Calculated properties

Cs3As5O9 (P31m, No. 157), free holes | HSE06 with spin–orbit coupling | Seebeck coefficient at 600 K and a carrier concentration of 1e+18 cm⁻³: 763 μV/K | Seebeck coefficient at 600 K and a carrier concentration of 1e+19 cm⁻³: 564 μV/K | Seebeck coefficient at 600 K and a carrier concentration of 1e+20 cm⁻³: 366 μV/K | Seebeck coefficient at 600 K and a carrier concentration of 1e+21 cm⁻³: 165 μV/K
ZnAl10O16 (zinc aluminum oxide) (R3m, No. 160), n-type carriers | r2SCAN with spin–orbit coupling | Seebeck coefficient at 600 K and a carrier concentration of 1e+18 cm⁻³: -468 μV/K | Seebeck coefficient at 600 K and a carrier concentration of 1e+19 cm⁻³: -274 μV/K | Seebeck coefficient at 600 K and a carrier concentration of 1e+20 cm⁻³: -107 μV/K